Computed values

The reaction Zr(DME)* + 4 F* → Zr vacancy + ZrF4(DME)(g) (DME = 1,2-dimethoxyethane) at a top Zr atom (originally bonded to 6 F; already out on the surface, 6.4 Å from its lattice site) on fluorinated m-ZrO2(-111), F areal density 18.0 × 10¹⁴ cm⁻² (after surface restructuring, in a cell of 1.33 nm²) was studied in ωB97M-V//r²SCAN+rVV10 (remark: not checked against measurements; includes a rearrangement of the surface; the surface has many rebuilt forms, and lower ones may exist; the surface is metastable, as it has a lower form), where its E_des(etch product) equals 3.68 eV.

The band of the antisymmetric N-C stretch of CH3 bonded to N (mixed with the rock of CH3 bonded to N; the lower in wavenumber of 2 such; one mode per cell) at the reacting site after the step O-Mo(NMe2)3* → O-MoH(NMe2)2* + MeN=CH2 (earlier: Mo(NMe2)4 binds at O-H and loses NMe2 as HNMe2) on α-cristobalite SiO2(101) surface with 4.9 single silanol groups per nm² (1.6 nm² surface cell) was studied in r²SCAN+rVV10 (remark: not checked against measurements; the product may have lower forms), where its infrared band strength per cell for out-of-plane polarisation equals 3.6 km/mol.